Computed values

Q: What does DFT (PBEsol) give for Fe$_2$NbZrP$_2$ (Pmn2$_1$, No. 31) (remark: doubtful: the average over energy may be far from the value at the Fermi level itself, and can even change the other way)?
A: The density of states within about 0.4 eV of the Fermi energy is 0.646 states/eV per atom.

Task: estimate the r2SCAN meta-GGA result for Pt$_4$Ru$_5$ (I4/mmm, No. 139) (+1% uniaxial strain parallel to [110]).
Answer: density of states within about 0.2 eV of the Fermi energy 0.853 states/eV per atom, strain energy 1.599 meV atom⁻¹ and stress along the uniaxial loading direction (positive for tension) 3.572 GPa

Q: What does HSE06 hybrid DFT give for Ni$_3$Pd$_2$PtCo$_4$ (P4mm, No. 99) (pressure: 15 GPa)?
A: The calculated VBM–CBM gap is 0.0 eV.

Task: estimate the PET-MAD-S 1.6 (machine-learned potential) result for K3RbZnP2 (R3m).
Answer: E$_{form}$ -0.5 eV/atom

Q: What does DFT (PBEsol) give for Fe2Ru9Zn (P4/mmm)?
A: The density of states within about 0.4 eV of the Fermi energy is 1.175 states/eV per atom, the DOS spin polarization near E$_F$ is -3.50 % and the largest atomic spin magnetic moment is 0.751 μ_B.

Task: estimate the GFN1-xTB (tight binding) result for SnSi$_4$ (I-4m2, No. 119).
Answer: average volume per atom 24 Å^3/atom

Task: estimate the HSE12s+SOC result for PdNiIn4 (P4/mmm).
Answer: calculated VBM–CBM gap 0.0 eV

Q: What does DFT (PBEsol) give for Al$_4$Ga$_3$InAs$_8$ (C2, No. 5) (pressure: 4.5 GPa)?
A: The average volume per atom is 22 Å^3/atom.

Q: What does DFT (PBEsol) give for InLi$_6$Ba$_2$ (P-3m1, No. 164) (-3% uniaxial strain parallel to [0001]) (remark: doubtful: the k-mesh, or the interpolation on it, may be too coarse)?
A: The density of states within about 0.2 eV of the Fermi energy is 0.671 states/eV per atom, the strain energy is 0.761 meV atom⁻¹ and the stress along the uniaxial loading direction (positive for tension) is -0.181 GPa.

Q: What does HSE12s give for AuNi$_3$ (I4/mmm, No. 139)?
A: The calculated VBM–CBM gap is 0.0 eV.

Q: What does r2SCAN+SOC give for Mg$_2$NbZr$_3$C$_2$ (P-6m2, No. 187)?
A: The E$_{form}$ is -0.5 eV/atom.

Q: What does HSE06+D3 give for MoH$_3$F$_3$ (R3m, No. 160) (pressure: 4 GPa)?
A: The average volume per atom is 8 Å^3/atom.

Q: What does r2SCAN meta-GGA give for Ga$_2$Ti$_4$GeC (P-3m1, No. 164)?
A: The density of states within about 0.2 eV of the Fermi energy is 0.633 states/eV per atom.

Task: estimate the SevenNet-l3i5+D3(BJ) (machine-learned potential) result for SnMgN$_2$ (Cm, No. 8).
Answer: bulk modulus B 118 GPa

Task: estimate the PBEsol+DMFT result for Co$_7$Zr (Fm-3m, No. 225).
Answer: calculated VBM–CBM gap 0.0 eV

Q: What does DFT (PBEsol) give for Ru$_6$AgPt (P4/mmm, No. 123)?
A: The lowest optical phonon frequency at Γ (imaginary shown as negative) is 114.4 cm⁻¹.